Calculated properties

| crystal | symmetry | theory | bulk modulus [GPa] |
|---|---|---|---|
| CuNOF4 | Cc | r2SCAN+U | 41 |
| CsFe2P4 | I4/mmm | DFT-PBEsol | 99 |
| BeP2S6 | Fdd2 | DFT-r2SCAN | 30 |
| CsFeO2 | P2_12_12_1 | r2SCAN+U | 50 |